First-principles data

Task: estimate the r²SCAN with a full core hole result for an O atom (neighbours Ga at 1.84 Å (which has 4 O), Ga at 1.88 Å (5 O), Zn at 1.97 Å (4 O)) in a-GaZnO (Ga:Zn = 2:1) (non-defective cell, melt-quench realization 2, spectrum broadened by 1 eV, photon energies calibrated using the experimental ZnO peak) (remark: such values missed their lab check; a learned potential made the glass).
Answer: O K-edge absorption threshold (taken at a cross-section of 0.25 Mb) 532.43 eV, center of mass of the O K-edge XAS spectrum between 528 and 548 eV 538.72 eV, photon energy of the 1st of 2 absorption maxima at the oxygen K edge 534.3 eV and O K-edge XAS peak position (peak 2 of 2) 544.9 eV

Q: What does r²SCAN with half a core hole give for an O atom (neighbours In at 2.11 Å (which has 6 O), Zn at 2.14 Å (5 O), In at 2.15 Å (5 O), In at 2.20 Å (6 O)) in a-InZnO (In:Zn = 5:1) (non-defective cell, melt-quench realization 4, spectrum broadened by 1 eV, photon energies calibrated using the experimental ZnO peak) (remark: such values missed their lab check; a learned potential made the glass)?
A: The O K-edge absorption threshold (taken at a cross-section of 0.25 Mb) is 531.66 eV, the center of mass of the O K-edge XAS spectrum between 528 and 548 eV is 538.47 eV, the photon energy of the 1st of 3 absorption maxima at the oxygen K edge is 533.6 eV, the O K-edge XAS peak position (peak 2 of 3) is 537.4 eV and the oxygen K-edge NEXAFS peak position (3rd peak out of 3) is 539.3 eV.

Task: estimate the r²SCAN with a full core hole result for an O atom (of a hydroxyl; neighbours Ga at 1.88 Å (which has 4 O), In at 2.14 Å (5 O); H at 1.007 Å; 1.01 Å from the defect) at interstitial H (charge +1; as a hydroxyl; nearest metals Ga at 2.4 Å, In at 2.7 Å, In at 2.7 Å, Ga at 3.0 Å and Zn at 3.3 Å) in amorphous In-Ga-Zn-O (In:Ga:Zn = 1:3:2) (broadened by 1 eV, energy scale aligned to the experimental peak of ZnO) (remark: such values missed their lab check; a learned potential made the glass).
Answer: O K-edge absorption threshold (taken at a cross-section of 0.25 Mb) 533.45 eV, center of mass of the O K-edge XAS spectrum between 528 and 548 eV 539.72 eV, photon energy of the 1st of 3 absorption maxima at the oxygen K edge 534.5 eV, O K-edge XAS peak position (peak 2 of 3) 537.7 eV and oxygen K-edge NEXAFS peak position (3rd peak out of 3) 539.6 eV

Task: estimate the r²SCAN with a full core hole result for an O atom (neighbours Ga at 1.86 Å (which has 4 O), In at 2.14 Å (5 O), In at 2.17 Å (5 O); 2.06 Å from the defect) at an O vacancy (charge +2; the missing O was bonded to 3 In; nearest metals In at 2.0 Å, In at 2.3 Å, In at 2.4 Å, Ga at 3.1 Å and Ga at 3.4 Å) in amorphous In-Ga-Zn-O (In:Ga:Zn = 3:2:1) (broadened by 1 eV, energy scale aligned to the experimental peak of ZnO) (remark: such values missed their lab check; a learned potential made the glass).
Answer: O K-edge absorption threshold (taken at a cross-section of 0.25 Mb) 531.71 eV, center of mass of the O K-edge XAS spectrum between 528 and 548 eV 538.46 eV, photon energy of the 1st of 3 absorption maxima at the oxygen K edge 533.7 eV, O K-edge XAS peak position (peak 2 of 3) 539.6 eV and oxygen K-edge NEXAFS peak position (3rd peak out of 3) 542.3 eV

Q: What does LAK with a full core hole on r²SCAN geometries give for an O atom (neighbours Ga at 1.91 Å (which has 4 O), In at 2.17 Å (6 O), In at 2.20 Å (5 O), In at 2.27 Å (6 O)) in non-crystalline InGaZnO4 formed by cooling at 270 kelvin per picosecond (non-defective cell, melt-quench realization 6, spectrum broadened by 1 eV, photon energies calibrated using the experimental ZnO peak) (remark: such values missed their lab check; a learned potential made the glass)?
A: The O K-edge absorption threshold (taken at a cross-section of 0.25 Mb) is 531.94 eV, the center of mass of the O K-edge XAS spectrum between 528 and 548 eV is 538.46 eV, the photon energy of the 1st of 4 absorption maxima at the oxygen K edge is 533.7 eV, the O K-edge XAS peak position (peak 2 of 4) is 536.7 eV, the oxygen K-edge NEXAFS peak position (3rd peak out of 4) is 538.7 eV and the location of the 4th of 4 maxima in the O K-edge absorption cross-section is 540.9 eV.

Q: What does r²SCAN with half a core hole give for an O atom (neighbours Zn at 1.95 Å (which has 4 O), Zn at 1.96 Å (4 O), Zn at 1.98 Å (4 O), Zn at 2.04 Å (4 O)) in a-InZnO (In:Zn = 1:5) (non-defective cell, melt-quench realization 1, spectrum broadened by 1 eV, photon energies calibrated using the experimental ZnO peak) (remark: such values missed their lab check; a learned potential made the glass)?
A: The O K-edge absorption threshold (taken at a cross-section of 0.25 Mb) is 532.04 eV, the center of mass of the O K-edge XAS spectrum between 528 and 548 eV is 538.72 eV, the photon energy of the 1st of 2 absorption maxima at the oxygen K edge is 535.0 eV and the O K-edge XAS peak position (peak 2 of 2) is 544.2 eV.